First-principles data

| Crystal | Space group | Case | Functional | Result |
|---|---|---|---|---|
| Co3Ni2Si10 | C2/m | -4.5% equibiaxial strain in (001) | PBEsol | N(E) within ~0.4 eV of E_F 0.196 states/eV per atom; strain-induced change in total energy 54.77 meV atom⁻¹; ⟨σ_∥⟩ (tension positive) -16.33 GPa |
| CuO | - | sheet | PBEsol | N(E) within ~0.4 eV of E_F 0.453 states/eV per atom |